Calculated properties

Si(100)-(2×1):I with one I on each dimer atom, etch step (*Si)2(*SiI)SiI + I(g) → (*Si)2SiI2 + *SiI• (I• breaking the Si-Si dimer bond), 1.18 nm² cell by RPBE//r²SCAN+rVV10 (remark: r2SCAN+rVV10 missed its lab check on barriers; a higher saddle may lie on the way; a ligand bridges two atoms, which the equation doesn't show; includes the strain of a crowded layer; its electronic state is in doubt; semilocal DFT tends to lower or remove radicals' barriers; the saddle may be that of another motion) → E<sub>a</sub>,rev 0.07 eV